1. amorphous SiO2 with 4.1 OH per nm², reaction WF6 → WF5* + F* at a full inhibitor layer of (dimethylamino)trimethylsilane (bound by SiMe3(NMe2) + H* → SiC3H9* + C2H7N; 2.8 per nm²), less one molecule per cell,, 1.45 nm² cell: ωB97M-V//r2SCAN+rVV10 (remark: not checked against measurements; an unconfirmed saddle; one patch of a glass that a learned potential made; the slab has a lower form) transition-state energy (relative to the separated reactants) 0.23 eV, activation barrier (from the adsorbed state) 0.62 eV, shift of the transition-state energy by the inhibitor (inhibited less uninhibited surface, each at its best site) -0.10 eV